DFT results

Q: What does PBEsol give for PbGeSiN4 in Pm?
A: The mean bond length between the Pb site and its 4 nearest neighbours is 2.128 Å.

Task: estimate the PBEsol result for monoclinic Pb2SnO6 in C2/m.
Answer: mean bond length between the Pb site and its 4 nearest neighbours 2.159 Å